First-principles data

tetragonal RhCu$_4$Al$_5$ in P4/m, tetragonal / MACE-MPA-0 (machine-learned potential) / formation energy from the elements: -0.38 eV per atom
Sc5CoAg4 in P4/mmm / r2SCAN+rVV10 / formation energy from the elements: -0.29 eV per atom
monoclinic NbOBrI$_2$ in C2, monoclinic / MACE-MPA-0+D3(BJ) (machine-learned potential) / formation energy from the elements: -1.44 eV per atom
monoclinic In$_3$PAs$_2$ in Pm, monoclinic / r2SCAN+D4 / formation energy from the elements: -0.37 eV per atom
monoclinic In$_2$Au$_2$Sn in P2$_1$/m, monoclinic / HSE06 (remark: doubtful: it includes the strain energy of another functional's geometry) / formation energy from the elements: -0.19 eV per atom
monoclinic Mn$_6$Fe$_6$CoNi$_2$ in Cm, monoclinic / optPBE-vdW (remark: doubtful: it includes the strain energy of another functional's geometry) / formation energy from the elements: 0.08 eV per atom
La3IrO7 in Cmcm / BLYP (remark: doubtful: it includes the strain energy of another functional's geometry) / formation energy from the elements: -2.86 eV per atom
tetragonal MgHfBi in I4/mmm, tetragonal / AM05 (remark: doubtful: it includes the strain energy of another functional's geometry) / formation energy from the elements: -0.24 eV per atom